Computed values

Al(CH3)3 adsorbed on Al-terminated Al3Ta(110) precovered with 8.6 CH3O per nm² (1.4 nm² cell) was studied in rev-vdW-DF2 (remark: an adsorbed state may be short-lived; the layer has a lower arrangement that the search missed), where its d(Al–C) in the adsorbate equals 1.97 Å.